When CH4 adsorbed on Mo(110) precovered with 7.1 CH3 per nm² (1.12 nm² cell) is calculated with rev-vdW-DF2, the C-H bond length within the adsorbate is 1.10 Å.
We ran rev-vdW-DF2 on the Al-terminated Al3Ta(110) surface with one Al atom at 5.3 Å depth replaced by I (remark: this method missed its lab check on pure metals) and found that its substitution energy (I taken from gaseous HI minus ½ H2, Al returned to solid Al) is 3.83 eV.
When monoclinic (P21/c) Hf0.5Zr0.5O2 with Mg on 3.12% of the cation sites and compensating vacancies on 1.56% of the O sites (clamped to the polar phase's (111) plane at +2% biaxial strain, in its own lowest orientation, one quasi-random Zr16Hf15MgO63 cell) is calculated with r2SCAN+rVV10, the volume per cation site is 33.56 Å³ and the mean in-plane stress (positive if tensile) is -1.8 GPa.
We ran r2SCAN+rVV10 on GaN with 8.33% cation-site Sb doping in the layered-hexagonal (h-BN-type) phase, layers held planar (stress-free, one quasi-random Ga44Sb4N48 cell) and found that its effective coordination number of Ga is 3.6, its mean bond length of Ga is 1.952 Å, its effective coordination number of Sb is 3.7, its mean bond length of Sb is 2.184 Å, its effective coordination number of N is 3.5 and its mean bond length of N is 1.958 Å.
When As-for-Te substitution in a freestanding 2H-phase MoTe2 monolayer is calculated with dielectric-dependent range-separated hybrid r2SCAN (remark: a charge is only barely stable; such values missed their lab check), the transition level above valence band (+1/0) is 0.07 eV, the transition level below conduction band (+1/0) is 1.83 eV and the transition level relative to the vacuum level (+1/0) is -5.33 eV.
We ran ωB97M-V/SMD//B3LYP-D4 with no outer waters and a literature proton hydration energy on the conversion of [LaF3(H2O)5] to [LaF3(OH)(H2O)3]⁻ in water by H⁺ dissociation coupled with H2O elimination (remark: this method missed its lab check; the method's mean absolute error on like measurements is 4.1 log units) and found that its pKa at 25 °C is 13.2 and its standard Gibbs energy of reaction at 25 °C is 75.6 kJ/mol.
We ran rev-vdW-DF2 on AlH(iPr-amd) adsorbed on Al/Co-terminated CoAl(110) (iPr-amd: N,N'-diisopropylacetamidinate) and found that its net Bader charge on the adsorbate is 0.68 e, its work function change on adsorption (one adsorbate per 1.6 nm²) is -1.15 eV and its highest harmonic wavenumber of the adsorbate is 3066 cm-1.
We ran r2SCAN ΔSCF on r2SCAN+rVV10 geometries on a C atom (in C6H18N3O3Zr; bonded to 3 H and N; one of 5 alike) of the adsorbed product of the step O-Zr(NMe2)3* + O3 → O-Zr(NMe2)2(NMeCH2-OOOH)* (earlier: Zr(NMe2)4 binds at O-H and loses NMe2 as HNMe2) on hydroxylated monoclinic ZrO2(-111) surface (4.5 bridging OH/nm²) (coverage 0.75 per nm²) (remark: not checked against measurements; the product may have lower forms) and found that its core-level C 1s binding-energy shift (relative to C bonded to 3 H and N in gaseous Zr(NMe2)4) is -0.53 eV, its initial-state part of the C 1s shift (relative to C bonded to 3 H and N in gaseous Zr(NMe2)4) is 0.33 eV and its final-state (screening) part of the C 1s shift (relative to C bonded to 3 H and N in gaseous Zr(NMe2)4) is -0.86 eV.
We ran r2SCAN on r2SCAN+rVV10 geometries on one CO molecule in reduced-density amorphous SiO2 (at one cell's lowest site, centred 3.31 Å from the nearest atom of the undisturbed glass, closest contact C to O 3.21 Å) (remark: not checked against measurements; the glass is a bond-switching model) and found that its solution energy (from the free gas, negative if bound) is -0.12 eV.
When Al0.67Sc0.33N (wurtzite), Ge content 12.5% of cation sites, compensating cation vacancies 4.17% of cation sites (stress-free, one quasi-random Al24Sc16Ge6N48 cell, lowest unconstrained path found for polarization reversal in 48 formula units) is calculated with HSE06 on r2SCAN+rVV10 geometries, the computed band gap (at the transition state) is 3.49 eV.
When the reaction dmpd* → CH3C(CH2)CHC(CH2)CH2* + H* on Ru(10-15) (dmpd: 2,4-dimethylpentadienyl) is calculated with harmonic transition-state theory on optB88-vdW//rev-vdW-DF2 (remark: the same calculation in rev-vdW-DF2 missed its lab check on barriers), the log10 of the forward rate constant in s⁻¹ (200 °C) is 5.2, the log10 of the forward rate constant in s⁻¹ (300 °C) is 6.5, the log10 of the forward rate constant in s⁻¹ (400 °C) is 7.5 and the log10 of the backward rate constant in s⁻¹ (300 °C, per site at unit coverages) is 5.5.
We ran RPBE + a wind-force scattering model on the Ag solute–vacancy exchange jump into a neighboring Cu site of cubic copper [Fm-3m] (2.53 Å jump with fractional vector 0, 0.5, 0.5) (remark: the same calculation in r2SCAN missed its lab check) and found that its electron-wind coefficient K, the wind's effective charge times the resistivity (negative if pushed along the electron flow) (current along the jump) is -42 μΩ cm.
When w-GaN:La with La at 25% of cation sites (stress-free, one quasi-random Ga36La12N48 cell, uniform polarization reversal through the layered hexagonal structure) is calculated with DFT-PBEsol (remark: the same calculation in r2SCAN+rVV10 missed its lab check; real films switch at far lower fields), the intrinsic coercive field from the path's steepest slope (forward) is 31.6 MV/cm and the intrinsic coercive field from the path's steepest slope (backward) is 30.7 MV/cm.
When the aqueous cleavage of the Si-O bond of Si(OSiH3)F2-OSiH3 (a cluster model of SiO2) by H3PO4 (3 further explicit waters, etchant at 1 mol/L, associative path) is calculated with PBE0-D3(BJ)/SMD//B3LYP-D4 (remark: this method missed its lab check), the Gibbs energy of the reactant complex relative to the separated reactants (25 °C) is 26.0 kJ/mol, the Gibbs energy of the first intermediate relative to the separated reactants (adduct, 25 °C) is 39.6 kJ/mol, the Gibbs energy of the second intermediate relative to the separated reactants (adduct, 25 °C) is 54.8 kJ/mol, the Gibbs energy of the third transition state relative to the separated reactants (Si-O breaks, 25 °C) is 60.1 kJ/mol and the Gibbs energy of the product complex relative to the separated reactants (25 °C) is 36.5 kJ/mol.
We ran LAK on half-Heusler MgPtSb [F-43m] (r2SCAN structure) and found that its product ρλ of resistivity and mean free path (constant mean free path) is 11.5 ×10⁻¹⁶ Ω m².
We ran r2SCAN+rVV10 on a freestanding HfO2 thin film with (111) surfaces and 5 cation layers derived from the cubic P-43m structure (at -1.5% biaxial strain, bare, held to its symmetry) (remark: not checked against measurements; keeps its phase only while its symmetry is held) and found that its mean bond length of O bound to 3 cations (at the polarization's negative face) is 2.19 Å, its mean Bader charge of O bound to 3 cations (at the polarization's negative face) is -1.34 e, its mean bond length of O bound to 4 cations (at the polarization's negative face) is 2.17 Å and its mean Bader charge of O bound to 4 cations (at the polarization's negative face) is -1.34 e.
When a near-interface O vacancy with 2 N substituted for 2 O beside it, for amorphous Al2O3 on amorphous InGaZnO4 (0.7 Å into the amorphous InGaZnO4 from interface 2) is calculated with DFT (r2SCAN) (remark: one site in one model; shallow levels aren't counted; the defect moves or rebonds away from this site; includes a wider rearrangement of the stack), the stable charge with the Fermi level at the VBM of amorphous InGaZnO4 is 4 e and the stable charge with the Fermi level at the CBM of amorphous InGaZnO4 is 0.00 e.
We ran r2SCAN on r2SCAN+rVV10 geometries on a C atom (bonded to 3 H and C) of intact adsorbed MeCHO on clean W(110) (coverage 0.88 per nm²) and found that its Bader charge of C (ground state) is -0.02 e, its Bader charge of C (with the core hole, counting its charge) is -1.11 e and its adsorbate's gain of Bader electrons with the core hole (which overstates the charge transfer) is 0.50.
When an In atom (bonded to 5 O; to 6 O without the defect; 3.68 Å from the defect) at an O vacancy (charge +2; the missing O was bonded to 1 In, 1 Ga and 1 Zn; nearest metals Zn at 2.4 Å, Ga at 2.7 Å, In at 2.8 Å, Zn at 3.2 Å and Zn at 3.3 Å) in amorphous In-Ga-Zn oxide (In:Ga:Zn = 5:1:6) is calculated with HSE06 on r2SCAN geometries (remark: such values missed their lab check, which had only other elements; a learned potential made the glass), the quadrupole coupling C_Q of ¹¹⁵In is 146 MHz.
We ran CCSD(T)//ωB97X-D3(BJ) on the gas-phase dissociative electron attachment e⁻ + PH2(NEtMe) → PH(NEtMe) + H⁻ (remark: not checked against measurements) and found that its thermochemical threshold energy at 0 K is 2.40 eV.
We ran r2SCAN-D4//PBE0-D3(BJ) on the gas-phase reaction GaEt3(PH3) → GaEt3 + PH3 (remark: this method missed its lab check) and found that its bond dissociation enthalpy at 298 K is 36.5 kJ/mol.
We ran LAK on r2SCAN geometries on a Ga atom (neighbours O at 1.82, 1.85 and 1.86 Å; H at 1.67 Å; nearest metal Ga at 3.07 Å; 1.67 Å from the defect) at an O vacancy holding one H (charge 0; as H on metal; the missing O was bonded to 3 Ga; nearest metals Ga at 1.8 Å, Ga at 1.9 Å, Ga at 2.8 Å, Ga at 2.9 Å and Zn at 3.4 Å) in amorphous Ga-Zn mixed oxide with a molar Ga-to-Zn ratio of 5:1 (remark: a learned potential made the glass; the structure isn't a minimum in HSE06; this form is never the stable one in HSE06) and found that its net s spin on the atom (in its PAW sphere) is 0.020 electrons, its net p spin on the atom (in its PAW sphere) is 0.034 electrons and its net d spin on the atom (in its PAW sphere) is 0.004 electrons.
We ran HSE06 ΔSCF on r2SCAN+rVV10 geometries on an O atom (in ClMoO2; bonded to Mo, and to Sn of the surface) of the adsorbed product of the step MoO2Cl2 → MoO2Cl* + Cl* on clean rutile SnO2(110) (coverage 0.78 per nm²) (remark: not checked against measurements; the product may have lower forms; less sure, as electrons probably drifted into a level that the hole pulls down) and found that its core-level O 1s binding-energy shift (relative to O bonded to Mo in gaseous MoO2Cl2) is -1.13 eV.
When the isolated neutral Na–Hg diatomic system (lowest electronic state found, spin-unrestricted) is calculated with scalar-relativistic r2SCAN, the expectation value of S² (2 Å apart) is 0.75, the expectation value of S² (2.2 Å apart) is 0.75, the expectation value of S² (2.4 Å apart) is 0.75, the expectation value of S² (2.6 Å apart) is 0.75, the expectation value of S² (2.8 Å apart) is 0.75 and the expectation value of S² (3 Å apart) is 0.75.